| compound | method | remark | enthalpy of bond dissociation at 298 K [kJ mol⁻¹] |
|---|---|---|---|
| gas-phase reaction Ti(SiH3)4 → Ti(SiH3)3 + SiH3 | CCSD(T)//PBE0-D3(BJ) | not checked against measurements; a species has a lower, rearranged form | 175.2 |
| gas-phase reaction TiCpI3 → TiCpI2 + I | r2SCAN-D4//PBE0-D3(BJ) | - | 229.1 |